Calculated properties

When a Co atom (bonded to 7 C, and to Si of the surface) of intact adsorbed CoCp(CO)2 on dried a-SiO2 slab with a free OH coverage of 1.4 nm⁻² and strained Si exposed at the surface (coverage 0.69 per nm²) is calculated with r2SCAN+rVV10 (remark: one small patch, and a learned potential made the glass; the surface is metastable, as it has a lower form; at best metastable, as a reacted form is lower), the shortest bond length Co-C is 1.73 Å, the longest bond length Co-C is 2.11 Å, the bond length Co-Si (to the surface) is 2.62 Å and the height above the adsorbate-free surface's top heavy atom is 1.0 Å.